Computed values

* Zr₂Ni₂Sn (Cmmm): r2SCAN meta-GGA lowest optical phonon frequency at Γ (imaginary shown as negative) 93.01 cm-1
* RaAlInTe₄ (I222), uniaxial strain ∥ [100]: +2.4%, transverse dimensions constant: PET-MAD-S 1.6 (machine-learned potential) lowest optical phonon frequency at Γ (imaginary shown as negative) 22.51 cm-1
* Heusler LiPd₂Ge (Fm3̄m): PET-OMAD-S (machine-learned potential) lowest optical phonon frequency at Γ (imaginary shown as negative) 132.5 cm-1
* Li2ZrI6 (R-3): r²SCAN+D3(BJ) lowest optical phonon frequency at Γ (imaginary shown as negative) 50.89 cm-1
* Rb₂In₂PbSn (P4mm), under +1.8% shear between [001] and [110]: MACE-MPA-0 (machine-learned potential) lowest optical phonon frequency at Γ (imaginary shown as negative) 41.39 cm-1
* PtFe₂ (Fm3̄m): MACE-MPA-0 (machine-learned potential) lowest optical phonon frequency at Γ (imaginary shown as negative) 191.2 cm-1
* ScAuZnIn (F4̄3m): PET-OMAD-S (machine-learned potential) lowest optical phonon frequency at Γ (imaginary shown as negative) 96.37 cm-1
* AgAlB₄ (Immm): SevenNet-l3i5 (machine-learned potential) lowest optical phonon frequency at Γ (imaginary shown as negative) -266.1 cm-1
* CdBe₇S₅Se₃ (P3m1): DFT (PBEsol) lowest optical phonon frequency at Γ (imaginary shown as negative) 38.08 cm-1, average electronic part of the relative permittivity 5.867, orientationally averaged refractive index in the long-wavelength limit 2.422, optical anisotropy Δn (n_e − n_o) 0.059
* PbSnSSe (R3m), +1.6% (0001) biaxial strain: r2SCAN meta-GGA lowest optical phonon frequency at Γ (imaginary shown as negative) -62.05 cm-1
* HgWO₄ (I4₁/a): r2SCAN meta-GGA lowest optical phonon frequency at Γ (imaginary shown as negative) 69.72 cm-1
* W2SeS2Te (Cm), -0.5% uniaxial strain along [001]: rVV10 lowest optical phonon frequency at Γ (imaginary shown as negative) 19.62 cm-1